Calculated properties

GaAlN₂ in Pmc2₁ by DFT (PBE) -> density 4.62 g/cm³, energy above competing phases 1 meV/atom, cohesive energy 5.06 eV/atom
Ba₂CoTeO₆ in I4/mmm by r2SCAN meta-GGA -> volume 14 Å³/atom
Pb(OH)2 in Pnnm by r2SCAN+rVV10 -> volume 13 Å³/atom
CsTl₄F₅ in P1̄ by HSE06 hybrid DFT -> computed band gap 4.1 eV